[r²SCAN] NaTcO(PO4) (space group C2/c): VB1–VB2 splitting in the spin channel of the VBM = 0.00 eV
[r²SCAN] La4SiN2 (space group Cmcm): unscreened Drude plasma energy = 2.38 eV, minimum unscreened plasma energy over polarizations = 1.70 eV, energy of the lowest plasmon mode = 11.76 eV, solar absorptance α_s (opaque) = 56 %, luminous transmittance of a 10 nm thick film = 43 %, hyperbolic window width = 0.04 eV